DFT results

crystal, space group, system, functional, electronic density of states near the Fermi level (within about 0.4 eV) [states/eV per atom], spin polarization near the Fermi level [%], M_tot per cell [Bohr magnetons], maximum local spin moment [Bohr magnetons]
Fe6Ga2B, "P31m, No. 157", "Ge replacing Ga (Ge(Ga)), 1 out of 6", HISS, 0.206, -7.38, 47.99, 3.039